Calculations on one impact of a neutral 8 eV He atom on W(100) without adsorbates (normally incident, aimed 0.70 Å from a top-layer W atom and 1.64 Å from one 1.5 Å deep, substrate temperature 0 K, depths relative to the highest substrate atom, negative above it) with r²SCAN molecular dynamics (remark: one trajectory, not a mean) yield a rise in potential energy 0.7 fs into the simulation of 0.02 eV, a rise in potential energy 4 fs into the simulation of 0.09 eV, a rise in potential energy 7.3 fs into the simulation of 0.24 eV, a rise in potential energy 10.7 fs into the simulation of 1.24 eV, a rise in potential energy 13.8 fs into the simulation of 5.95 eV and a rise in potential energy 15.9 fs into the simulation of 3.73 eV.

With r²SCAN molecular dynamics, we obtain for the recoil ejection of Si from the surface of bare Si(100), with buckled dimers (p(2×2)) (kick along the outward normal to the Si atom, which has 4 Si-Si bonds to the surface and lies 1.46 Å below the highest atom, 1.18 nm² cell at 0 K, one trajectory after a recoil of 10.49 eV) a rise in potential energy 58.78 fs into the simulation of 6.87 eV, a rise in potential energy 72.53 fs into the simulation of 7.69 eV, a rise in potential energy 89.35 fs into the simulation of 8.19 eV and a rise in potential energy 109.74 fs into the simulation of 8.43 eV.